Calculations on ordered Sn0.25Si0.75O2 (R3m) with SevenNet-l3i5 (machine-learned potential) yield an average volume per atom of 19.8 Å^3/atom.
Calculations on Cd2SeTe (P3m1) with PW91 (remark: doubtful: the gap is so narrow that the bands may be crossed or inverted) yield a calculated VBM–CBM gap of 0.14 eV.
Calculations on KCrP2O7 (C2) with DFT (r2SCAN) yield a max. atomic spin moment ms of 2.869 Bohr magnetons.
Calculations on Eu3O2S (P-3m1) with MACE-MPA-0 (machine-learned potential) yield a B0 of 76 GPa.
With PBE+D3(BJ), we obtain for ordered GaSe0.625S0.375 (P3m1) a lattice parameter along the a axis of 3.706 Å, a c of 31.37 Å, a ρ_calc of 4.667 g/cm^3 and an average nearest-neighbour interatomic distance of 2.421 Å.
Calculations on In3Ga (Cmmm) (at 3 GPa) with DFT-PBEsol yield a lowest zone-center optical phonon frequency (negative if imaginary) of 36.85 cm^-1.
With GFN1-xTB (tight binding), we obtain for CoNi4Si10 (Immm) an average volume per atom of 14.6 Å^3/atom.
Calculations on In2GaAl3N6 (Cm) with PET-MAD-S 1.6 (machine-learned potential) yield a Hill-averaged shear modulus GH of 97.39 GPa, a Young's modulus (Voigt–Reuss–Hill average) of 247.6 GPa, a Poisson's ratio (Voigt–Reuss–Hill average) of 0.271, a Vickers hardness HV from an empirical formula of 14.71 GPa, a polycrystalline longitudinal sound velocity of 7.654 km/s and a polycrystalline shear wave velocity of 4.287 km/s.
Calculations on GeSi2N4 (Pm) (+1% biaxial strain parallel to (001)) with DFT-PBE yield a me* of 0.39 mₑ.
With RPBE, we obtain for Si-I a calculated Eg (direct) of 2.548 eV. Measurements on it find a smallest direct gap of 3.4 eV (298 K, at Γ).
Calculations on ordered Al0.5Ga1.5O3 (Cm) with MACE-MPA-0+D3(BJ) (machine-learned potential) yield a B0 of 168 GPa.
Calculations on PdNi3GeSi3 (Pm) (-0.75% biaxial strain parallel to (100)) with DFT-PBEsol yield a DOS within ~0.2 eV of EF of 0.269 states/eV per atom, a strain energy of 1.277 meV per atom and an average of the two in-plane principal stresses (tension taken as positive) of -2.063 GPa.